r2SCAN on HSE06 geometries gives Br incorporated on the O sublattice in monoclinic hafnia (space group #14) (charge +2, spin 1/2, on the O site with 3 Hf at a mean 2.08 Å, about C1 symmetry, nucleus: O with 3 Hf at 2.08 to 2.14 Å, 5.29 Å from the atom with the most spin) (remark: this charge is never the stable one) a quadrupole coupling eQVzz/h of ¹⁷O of 2.06 MHz and a net spin on the atom (in its Voronoi cell) of 0.028 electrons.